Computed values

| crystal | case | method | remark | interaction energy at a separation of 1.8 Å [eV] | interaction energy at a separation of 2 Å [eV] |
|---|---|---|---|---|---|
| isolated neutral P–Ga diatomic system | state: lowest found, energy reference: free atoms | scalar-relativistic MP2 | not checked against measurements | -0.447 | -1.407 |